We ran HSE06 on a (010) slab of palladium nickel germanide (PdNi2Ge2) (Pm) (film thickness 12.9 Å) and found that its near-Fermi-level density of states (DOS, window half-width ≈ 0.2 eV) is 0.299 states/eV per atom. When the (10-11) surface of Ba4Zn2In (R-3m) (14.6 Å film) is calculated with PBEsol, the near-Fermi-level density of states (DOS, window half-width ≈ 0.2 eV) is 0.976 states/eV per atom. When a (010) slab of SrCa2Au intermetallic (Pnma) (film thickness 14.9 Å) is calculated with HSE06, the near-Fermi-level density of states (DOS, window half-width ≈ 0.2 eV) is 0.665 states/eV per atom. We ran HISS on Pd3Al intermetallic (I4/mcm) and found that its near-Fermi-level density of states (DOS, window half-width ≈ 0.2 eV) is 0.272 states/eV per atom. When a (101) slab of Ag2Cu7 intermetallic (I4/mmm) (film thickness 10.9 Å) is calculated with PBEsol, the near-Fermi-level density of states (DOS, window half-width ≈ 0.2 eV) is 0.296 states/eV per atom. When a slab model of the (010) surface of Ag5Cu intermetallic (~8 Å slab cut parallel to {11-20} of the hexagonal parent structure, with Zn occupying the outermost Ag sites) is calculated with BEEF-vdW, the near-Fermi-level density of states (DOS, window half-width ≈ 0.2 eV) is 0.352 states/eV per atom. When barium lanthanum oxide (BaLa2O2) (I4/mmm) is calculated with PBEsol, the near-Fermi-level density of states (DOS, window half-width ≈ 0.2 eV) is 1.088 states/eV per atom. We ran PBEsol on a (11-20) slab of cobalt nickel indium antimonide (Co2Ni2InSb) (P-6m2) (film thickness 8.5 Å) (remark: not the ground state) and found that its near-Fermi-level density of states (DOS, window half-width ≈ 0.2 eV) is 1.284 states/eV per atom, its spin polarization ratio near the Fermi energy is -56.28 % and its maximum atom-resolved spin moment is 1.446 μ_B.